DFT results

La2Sc3GaN6 (space group Pm) by PET-OMAD-S (machine-learned potential) -> bulk modulus 148 GPa
Hg2MgSeTe2 (space group P3m1) by r2SCAN meta-GGA -> bulk modulus 42 GPa
V2CrRh9 (space group P4/mmm) by DFT (PBEsol) -> bulk modulus 281 GPa
NbPd2Au (space group R-3m), using the VPd2Au cell parameters by r2SCAN meta-GGA -> bulk modulus 248 GPa
Sn4SbAs2 (space group P1) by PET-OMat-S (machine-learned potential) (remark: doubtful: it relaxed to a cell whose proportions differ from the given one's by over 8%) -> bulk modulus 33 GPa
Al2TaC2 (space group Immm) by HISS -> bulk modulus 208 GPa
Y8Te3Se (space group Amm2) by r2SCAN meta-GGA -> bulk modulus 63 GPa
MoRu2Ni (space group P4/mmm) by DFT (PBEsol) -> bulk modulus 304 GPa
TaWCo3Ni3 (space group Amm2) by r2SCAN meta-GGA -> bulk modulus 276 GPa
Ta5Ti3 (space group Im-3m) by HSE06 hybrid DFT -> bulk modulus 167 GPa
CaTiSeO6 (space group P312) by DFT (PBEsol) -> bulk modulus 114 GPa
IrPd5Si3 (space group I-4m2) by PET-OMat-S (machine-learned potential) -> bulk modulus 165 GPa
Mg2SnSe4 (space group I-42m) by r2SCAN meta-GGA -> bulk modulus 27 GPa
Pd8Cu (space group I4/mmm) by DFT (PBEsol) -> bulk modulus 201 GPa
LaOs2Zn2C (space group P4/mmm) by DFT (PBEsol) -> bulk modulus 182 GPa
Au2PdIn (space group I4/mmm) by DFT (PBEsol) -> bulk modulus 152 GPa